We ran CHGNet 0.3.0+D3(BJ) (machine-learned potential) on the β-Ag2Se (100) surface (9.0 Å film) and found that its surface energy γ is 0.63 J/m².
We ran PET-OMat-S (machine-learned potential) on the (010) surface of B33 ZrNi [Cmcm] (5.0 Å film) and found that its surface energy γ is 1.29 J/m².
We ran PET-MAD-S 1.6 (machine-learned potential) on the RuAl2 (110) surface [I4/mmm, no. 139] (17.7 Å film) and found that its surface energy γ is 1.86 J/m².
When the zinc-blende AlSb (110) surface (6.6 Å film) is calculated with revPBE+D3 (remark: doubtful: it includes the strain energy of another functional's geometry), the surface energy γ is 0.77 J/m².
We ran DFT (r2SCAN) on the W2Ag (11-20) surface [P-3m1, no. 164] (6.9 Å film) (remark: doubtful: it includes the strain energy of another functional's geometry) and found that its surface energy γ is 2.43 J/m².
We ran DFT-PBE on the L12 Pd3Au (111) surface (6.8 Å film) (remark: doubtful: it includes the strain energy of another functional's geometry) and found that its surface energy γ is 1.15 J/m².
We ran DFT-PBE on the ferroelectric LiNbO3 (11-20) surface (10.3 Å film) (remark: doubtful: it includes the strain energy of another functional's geometry) and found that its surface energy γ is 0.91 J/m².
When the (110) surface of ScInN2 [P4/mmm] (9.2 Å film) is calculated with DFT-PBE, the surface energy γ is 0.86 J/m².
When the Al5As4Sb (11-20) surface [R3m, no. 160] (6.1 Å film) is calculated with revPBE+D3(BJ) (remark: doubtful: it includes the strain energy of another functional's geometry), the surface energy γ is 1.05 J/m².
We ran PET-MAD-S 1.6 (machine-learned potential) on the cristobalite-type GeO2 (001) surface [P41212, no. 92] (9.0 Å film) and found that its surface energy γ is 1.66 J/m².
When the CoNiSi4 (101) surface [P4/mmm, no. 123] (6.2 Å film) is calculated with PW91 (remark: doubtful: it includes the strain energy of another functional's geometry), the surface energy γ is 1.21 J/m².
We ran DFT (r2SCAN) on the PtPd2Ni3Si3 (010) surface [Amm2, no. 38] (21.3 Å film) (remark: doubtful: it includes the strain energy of another functional's geometry) and found that its surface energy γ is 1.82 J/m².
We ran DFT (r2SCAN) on the CSi3 (11-20) surface [P3m1, no. 156] (6.8 Å film) and found that its surface energy γ is 0.93 J/m².
When the SnGeO4 (001) surface [I41/a, no. 88] (10.7 Å film) is calculated with CHGNet 0.3.0 (machine-learned potential) (remark: doubtful: the cell isn't fully relaxed), the surface energy γ is 0.25 J/m².
When the Ti2CN (11-20) surface [R-3m, no. 166] (4.5 Å film) is calculated with r2SCAN+D3(BJ)-ATM, the surface energy γ is 3.88 J/m².
When the Sn2SSe (100) surface [Pmn21, no. 31] (8.2 Å film) is calculated with DFT-PBEsol, the surface energy γ is 0.40 J/m².
When the (110) surface of zinc-blende HgSe [F-43m] (4.3 Å film) is calculated with DFT (LDA) (remark: doubtful: it includes the strain energy of another functional's geometry), the surface energy γ is 0.25 J/m².
We ran optB88-vdW on the ZrTiN2 (11-20) surface [R-3m, no. 166] (4.7 Å film) (remark: doubtful: it includes the strain energy of another functional's geometry) and found that its surface energy γ is 3.07 J/m².
We ran DFT-PBE on the Sc2GaAlN4 (110) surface [P4/mmm, no. 123] (6.5 Å film) (remark: doubtful: it includes the strain energy of another functional's geometry) and found that its surface energy γ is 0.89 J/m².
We ran PET-OMat-S (machine-learned potential) on the marcasite-type FeP2 (010) surface [Pnnm, no. 58] (14.1 Å film) and found that its surface energy γ is 1.67 J/m².
When the α-LiSiNO (100) surface (10.5 Å film) is calculated with CHGNet 0.3.0 (machine-learned potential), the surface energy γ is 1.20 J/m².
We ran DFT-PBEsol on the BaSrRh4Ge4 (010) surface [C2/m, no. 12] (6.3 Å film) and found that its surface energy γ is 1.37 J/m².
When the BaPtSi3 (100) surface [I4mm, no. 107] (6.6 Å film) is calculated with DFT (r2SCAN) (remark: doubtful: it includes the strain energy of another functional's geometry), the surface energy γ is 0.87 J/m².
When the PtPdNi2 (110) surface [Pmmm, no. 47] (8.7 Å film) is calculated with DFT (r2SCAN) (remark: doubtful: it includes the strain energy of another functional's geometry), the surface energy γ is 1.67 J/m².
When the (11-20) surface of Li2NbBiO6 [R-3] (7.8 Å film) is calculated with DFT (r2SCAN), the surface energy γ is 1.17 J/m².
When the TiCo (110) surface [Pm-3m, no. 221] (8.3 Å film) is calculated with DFT-PBEsol, the surface energy γ is 1.98 J/m².
When the BeAlB (110) surface [F-43m, no. 216] (3.5 Å film) is calculated with DFT-PBEsol, the surface energy γ is 1.89 J/m².
When the (101) surface of RuNiSi4 [P4/mmm] (15.9 Å film) is calculated with DFT (LDA) (remark: doubtful: it includes the strain energy of another functional's geometry), the surface energy γ is 1.34 J/m².
When the TaP4 (101) surface [P4/mmm, no. 123] (10.8 Å film) is calculated with DFT-PBE (remark: doubtful: it includes the strain energy of another functional's geometry), the surface energy γ is 0.76 J/m².
We ran MACE-MPA-0 (machine-learned potential) on the LiPt (11-20) surface [P-6m2, no. 187] (5.5 Å film) and found that its surface energy γ is 1.49 J/m².
When the PtPdSi2 (010) surface [Pmc21, no. 26] (18.0 Å film) is calculated with DFT (r2SCAN) (remark: doubtful: it includes the strain energy of another functional's geometry), the surface energy γ is 2.09 J/m².
We ran DFT-PBEsol on the NiTeSe (11-20) surface [P3m1, no. 156] (3.7 Å film) and found that its surface energy γ is 0.55 J/m².